Calculated properties

With GGA-PBEsol, we obtain for In2Ga3As5 (I-4m2) a lowest optical phonon at the zone centre (negative if imaginary) of 45.21 cm⁻¹, a mean lattice thermal conductivity at 300 K of 15.12 W/(m K), a lattice thermal conductivity across the c axis at 300 K of 17.04 W/(m K) and a mean lattice thermal conductivity at 300 K with a single isotope of each element of 15.21 W/(m K).
Calculations on Li5PS (P4/mmm) with GGA-PBEsol yield a calculated smallest direct gap of 2.009 eV.
With RPA@r²SCAN, we obtain for NbOsSb (F-43m) a formation energy of -0.32 eV/atom.
Calculations on In2SbAlP3As (Pm) with r²SCAN yield a formation energy of -0.21 eV/atom.
With HSE, we obtain for ZnSn2 (Fm-3m) a formation energy of 0.13 eV/atom.
With r²SCAN, we obtain for Al7N3Sb4 (R3) a mean electron effective mass of 0.44 m_e.
With MACE-MPA-0 (machine-learned potential), we obtain for InAl4NAs4 (Imm2) a bulk modulus of 82 GPa.
With PET-OMat-S+D3(BJ) (machine-learned potential), we obtain for K3TeH (Pm-3m) a formation energy of -0.77 eV/atom.